crystal  space group  case  method  result
Sr₂BiTaO₆  R3̄  under biaxial strain of +3% in the (0001) plane, other dimensions fixed  PBEsol  minimum optical phonon frequency ω_min at the Γ point (imaginary modes negative) -47.09 cm^-1; mean high-frequency relative permittivity 5.602; zero-frequency electronic refractive index (directional average) 2.367; optical anisotropy Δn (n_e − n_o) -0.071
BaSc₂SnO₆  R32  -  MACE-MPA-0 (machine-learned potential)  minimum optical phonon frequency ω_min at the Γ point (imaginary modes negative) -168.4 cm^-1
ordered InP₀.₅As₀.₅  P4̄m2  -  GFN1-xTB (tight binding)  minimum optical phonon frequency ω_min at the Γ point (imaginary modes negative) 33.22 cm^-1
Rb₄SnS₄  P4̄3m  in the unit cell of Cs₄SnS₄  PBE  minimum optical phonon frequency ω_min at the Γ point (imaginary modes negative) 19.73 cm^-1
niobium arsenide (NbAs)  I4₁md  under biaxial strain of +2% in the (001) plane, other dimensions fixed  PBEsol  minimum optical phonon frequency ω_min at the Γ point (imaginary modes negative) 138.2 cm^-1
ordered Cd₀.₅Zn₀.₅Se  R3m  (0001) in-plane biaxial strain of -1%  Stillinger-Weber (force field)  minimum optical phonon frequency ω_min at the Γ point (imaginary modes negative) 74.57 cm^-1
cristobalite-type boron arsenate  -  -  LDA  minimum optical phonon frequency ω_min at the Γ point (imaginary modes negative) 213.9 cm^-1
SnF2Br2  Cmmm  -  r2SCAN+D3(BJ)  minimum optical phonon frequency ω_min at the Γ point (imaginary modes negative) 58.25 cm^-1
ordered Mg₀.₅Zn₀.₅O  P4/mmm  (001) in-plane biaxial strain of +1%  PBE  minimum optical phonon frequency ω_min at the Γ point (imaginary modes negative) 170.9 cm^-1; mean high-frequency relative permittivity 4.341
KLaHf2O6  I-42m  -1.5% uniaxial strain along [001]  PBEsol  minimum optical phonon frequency ω_min at the Γ point (imaginary modes negative) -107.4 cm^-1
sulvanite copper niobium sulfide  P4̄3m  -  MACE-MPA-0 (machine-learned potential)  minimum optical phonon frequency ω_min at the Γ point (imaginary modes negative) 76.89 cm^-1
CsSr₂AsI₂  P6̄m2  -  PBEsol  minimum optical phonon frequency ω_min at the Γ point (imaginary modes negative) 40.23 cm^-1